When KAlSTe [I212121] is calculated with vdW-DF3-opt2 (remark: doubtful: it includes the strain energy of another functional's geometry), the ΔHf is -1.05 eV/atom.
When In3Ga2P5 [P4/mmm] is calculated with PBEsol, the ΔHf is 0.08 eV/atom.
When K2InH5 [P4/mmm] is calculated with PBEsol, the ΔHf is -0.07 eV/atom.
We ran r2SCAN on Ru8Si [I4/mmm] and found that its ΔHf is 0.01 eV/atom.
When TaCo3Al2 [P4/mmm] is calculated with LDA, the ΔHf is -0.54 eV/atom.
We ran SevenNet-0 (machine-learned potential) on CuZnAs [P63mc] and found that its ΔHf is -0.02 eV/atom.
When IrSn [P21/c] is calculated with vdW-DF-C09 (remark: doubtful: it includes the strain energy of another functional's geometry), the ΔHf is -0.02 eV/atom.
We ran MACE-MPA-0 (machine-learned potential) on BaRuO3 [P21/m] and found that its ΔHf is -1.79 eV/atom.
When Ge4SeS3 [P1] is calculated with PET-OMat-S (machine-learned potential) (remark: doubtful: it includes the strain energy of another functional's geometry), the ΔHf is -0.20 eV/atom.
We ran TM on Hg3BeS2Se2 [Cmm2] (remark: doubtful: it includes the strain energy of another functional's geometry) and found that its ΔHf is -0.29 eV/atom.
When Li2HgGeTe2S2 [C2] is calculated with r2SCAN, the ΔHf is -0.67 eV/atom.
When In2Al3Ga3P6Sb2 [Cm] is calculated with vdW-DF-cx (remark: doubtful: it includes the strain energy of another functional's geometry), the ΔHf is -0.25 eV/atom.